First-principles data

We ran r²SCAN on an O atom (bonded to 2 Ga and 1 Zn; 2.89 Å from the defect) at an O vacancy (charge 0; the missing O was bonded to 1 Ga and 3 Zn; nearest metals Zn at 1.6 Å, Ga at 1.6 Å, Zn at 1.8 Å, Ga at 3.0 Å and Zn at 3.0 Å) in amorphous Ga-Zn oxide (Ga:Zn = 1:1) (remark: not checked against measurements; a learned potential made the glass; with the core hole its sign may differ) and found that its initial-state oxygen 1s core-electron binding energy minus its mean value in the film without defects is -0.35 eV and its O 1s binding energy shift without final-state effects, relative to the same atom in the absence of the defect is -0.14 eV.
When an O atom (bonded to 1 Ga and 2 Zn; to 1 In, 1 Ga and 2 Zn without the defect; 2.77 Å from the defect) at interstitial H (charge +1; as a hydroxyl; nearest metals Ga at 2.5 Å, Ga at 2.5 Å, In at 2.8 Å, In at 2.8 Å and Ga at 3.2 Å) in glassy InGaZnO4 is calculated with r²SCAN (remark: not checked against measurements; a learned potential made the glass; includes a lasting rearrangement of the glass; without the cell's charged background, about 0.2 eV higher per unit of positive charge; with the core hole its sign may differ), the initial-state oxygen 1s core-electron binding energy minus its mean value in the film without defects is 0.29 eV and the O 1s binding energy shift without final-state effects, relative to the same atom in the absence of the defect is -0.19 eV.
When an O atom (bonded to 4 Zn; 3.13 Å from the defect) at interstitial H (charge -1; as a hydroxyl; nearest metals Zn at 2.3 Å, Zn at 2.4 Å, Zn at 2.4 Å, Zn at 2.7 Å and Ga at 2.9 Å) in amorphous gallium-zinc oxide (1:2 Ga:Zn) is calculated with r²SCAN (remark: not checked against measurements; a learned potential made the glass; it may ionize in a larger cell; metals trap two of the electrons, and in HSE06 such forms are almost never as stable as charge +1; includes a lasting rearrangement of the glass; without the cell's charged background, about 0.2 eV higher per unit of positive charge; with the core hole its sign may differ), the initial-state oxygen 1s core-electron binding energy minus its mean value in the film without defects is -0.44 eV and the O 1s binding energy shift without final-state effects, relative to the same atom in the absence of the defect is -0.24 eV.
When an O atom (of a hydroxyl; neighbours Zn at 1.96 Å (which has 5 O), Zn at 2.02 Å (4 O), Zn at 2.03 Å (4 O); H at 0.968 Å; 0.97 Å from the defect) at interstitial H (charge +1; as a hydroxyl; nearest metals Zn at 2.5 Å, Zn at 2.6 Å, Zn at 2.6 Å, Zn at 2.7 Å and Zn at 2.9 Å) in amorphous indium-zinc oxide (1:2 In:Zn) is calculated with r²SCAN (remark: not checked against measurements; a learned potential made the glass; without the cell's charged background, about 0.2 eV higher per unit of positive charge; with the core hole its sign may differ), the initial-state oxygen 1s core-electron binding energy minus its mean value in the film without defects is 0.99 eV and the O 1s binding energy shift without final-state effects, relative to the same atom in the absence of the defect is 1.19 eV.
When an O atom (bonded to 2 Ga and 1 Zn; to 2 Ga and 2 Zn without the defect; 2.52 Å from the defect) at interstitial H (charge -1; as H on metal; nearest metals Ga at 1.6 Å, Zn at 1.8 Å, Ga at 3.0 Å, Ga at 3.1 Å and Ga at 3.2 Å) in amorphous gallium-zinc oxide (2:1 Ga:Zn) is calculated with r²SCAN (remark: not checked against measurements; a learned potential made the glass; usually not the lowest form at this charge; includes a lasting rearrangement of the glass; without the cell's charged background, about 0.2 eV higher per unit of positive charge; with the core hole its sign may differ), the initial-state oxygen 1s core-electron binding energy minus its mean value in the film without defects is -0.07 eV and the O 1s binding energy shift without final-state effects, relative to the same atom in the absence of the defect is -0.19 eV.